formula, system, functional, remark, result
one Re atom on free-standing graphene with a Stone-Wales defect, -, RPBE on r²SCAN+rVV10 geometries, the same calculation in r2SCAN+rVV10 missed its lab check, energy relative to an adatom on the pristine sheet (at its deepest site) -2.67 eV; energy relative to an adatom on the pristine sheet (at the transition state for passing through) 0.54 eV
"a rearranged form of amorphous SiO2 with OH, after adsorbing 0.7 HF per nm²", 1.45 nm² cell, rev-vdW-DF2//r²SCAN+rVV10, "a rebuilt layer, which a real surface needn't reach; one patch of a glass that a learned potential made", shift of the vacuum level from the unmodified surface (against the potential deep in the slab) 0.34 eV
gaseous IrF3Cl, name: chlorotrifluoroiridium, ωB97X-D3(BJ), -, largest F-Ir-F angle 177 degrees
"Li–Cr pair (neutral atoms, isolated)", "head-on impact, CM-frame energies, lowest electronic state obtained", scalar-relativistic ωB97M-V, not checked against measurements, distance of closest approach (at 1 eV) 1.676 Å; distance of closest approach (at 3 eV) 1.459 Å; distance of closest approach (at 10 eV) 1.136 Å; distance of closest approach (at 30 eV) 0.871 Å; distance of closest approach (at 100 eV) 0.620 Å; distance of closest approach (at 300 eV) 0.4178 Å